Calculated properties

## sulfur dioxide (SO2) in Aea2, (100) surface
r2SCAN+rVV10 results
ionization potential: 7.98 eV

## ScWN3 in C2/c, (110) surface
DFT (r2SCAN) results
ionization potential: 5.93 eV

## beryllium oxide (BeO) in F-43m, (110) surface
DFT (r2SCAN) results
ionization potential: 7.55 eV

## copper(I) phosphate (Cu3PO4) in P-3m1, (0001) surface
DFT (r2SCAN) results
ionization potential: 4.93 eV

## Na2ReO3 in C2/m, (10-1) surface
DFT (r2SCAN) results
ionization potential: 3.01 eV

## Na2Pd3O4 in Immm, (001) surface
DFT (r2SCAN) results
ionization potential: 1.78 eV

## ilmenite sodium antimonate, (0001) surface
r2SCAN+rVV10 results
ionization potential: 5.64 eV

## Na2MnCr2O6 in Cmcm, (001) surface
r2SCAN+U results
ionization potential: 1.67 eV

## potassium pentavanadate (K3V5O14) in P31m, (10-10) surface
DFT (r2SCAN) results
ionization potential: 7.11 eV

## Ag2BeSnS4 in I-42m, (110) surface
r2SCAN+rVV10 results
ionization potential: 5.97 eV

## hexagonal perovskite Ba5Ta4O15, (0001) surface
r2SCAN+rVV10 results
ionization potential: 5.02 eV

## Mg2SnGeN4 in Pmn2_1, (010) surface
r2SCAN+rVV10 results
ionization potential: 4.89 eV

## Sr3Ta2O8 in C2/c, (110) surface
DFT (r2SCAN) results
ionization potential: 4.70 eV

## CaHf4N6 in C2/m, (100) surface
DFT (r2SCAN) results
ionization potential: 1.85 eV

## delafossite silver aluminate in R-3m, (01-12) surface
r2SCAN+rVV10 results
ionization potential: 5.33 eV

## monoclinic InGaO3 in C2/m, (100) surface
r2SCAN+rVV10 results
ionization potential: 6.96 eV